Calculated properties

compound & symmetry & system & theory & remark & result \\
\hline
RhNiCo2W2 & C2, no. 5 & (001) biaxial strain, ε = -0.8% & HSE06 & - & density of states within about 0.2 eV of the Fermi level 0.538 states/eV per atom; energy relative to the unstrained cell 2.941 meV/atom; mean in-plane stress, positive in tension -4.836 GPa \\
ordered Mg0.5Hg0.5S & Pmc21, no. 26 & - & DD-RSH-CAM & - & calculated band gap 2.62 eV \\
potassium hexafluoroaluminate & I4/m, no. 87 & using the Rb3AlF6 cell parameters & r2SCAN & - & mean electron effective mass 0.57 electron masses \\
TiMo2WSe8 & P3m1, no. 156 & - & GFN1-xTB (tight binding) & doubtful: it relaxed to a cell whose proportions differ from the given one's by over 8% & density of states within about 0.4 eV of the Fermi level 0.332 states/eV per atom \\
C4H5NO4Se & P-1, no. 2 & - & HSE06+D3(BJ) & - & calculated band gap 4.75 eV \\
FeC4O4 & Ibam, no. 72 & using the RuC4O4 cell parameters & HSE06 & - & calculated band gap 2.70 eV \\
AgNCO & P21/m, no. 11 & 4.5 GPa & GW (G0W0 from PBE) & - & calculated band gap 4.77 eV \\
AlHg2AuSe4 & I-42m, no. 121 & - & mBJ & - & calculated band gap 0.32 eV \\